Calculated properties

We ran B3LYP-D4/C-PCM on the fourth transition state in the aqueous oxidation of the Ge-Si bond of GeH3-SiH3 (a cluster model of SiGe) by H2O2 with F⁻ (3 further explicit waters, etchant at 1 mol/L, its parts already together, multistep oxidation; at this point: Ge-O forms and O-O breaks) and found that its Ge–Si distance to the leaving group is 5.413 Å, its magnitude of the imaginary wavenumber is 567 cm⁻¹, its bond-forming Ge–O distance is 2.837 Å and its ∠(incoming group···central atom–leaving group) is 24 degrees. When the second transition state in the aqueous oxidation of the Ge-Si bond of GeH2(SiH3)-SiH3 (a cluster model of SiGe) by H2O2 (6 further explicit waters, etchant at 1 mol/L, multistep oxidation; at this point: Ge-Si breaks) is calculated with B3LYP-D4/C-PCM, the Ge–Si distance to the leaving group is 2.979 Å and the magnitude of the imaginary wavenumber is 64 cm⁻¹. When transition state 2 of the aqueous-phase Ge(SiH3)(OH)2-SiH3 + HF reaction (Ge–Si scission, cluster model of SiGe) (4 further explicit waters, etchant at 1 mol/L, direct path with no adduct; at this point: 2 H transfers) is calculated with B3LYP-D4/C-PCM, the Ge–Si distance to the leaving group is 4.080 Å and the magnitude of the imaginary wavenumber is 1138 cm⁻¹. We ran B3LYP-D4/C-PCM on the first transition state in the aqueous oxidation of the Ge-Si bond of GeH(SiH3)(OH)-SiH3 (a cluster model of SiGe) by H2O2 with F⁻ (3 further explicit waters, etchant at 1 mol/L, its parts already together, multistep oxidation; at this point: Si-O forms and H transfer) and found that its Ge–Si distance to the leaving group is 2.400 Å and its magnitude of the imaginary wavenumber is 334 cm⁻¹.